trigonal IrMgRbCl6 in P312 by DFT (r2SCAN) -> cell parameter a 6.290 Å, lattice parameter c 7.461 Å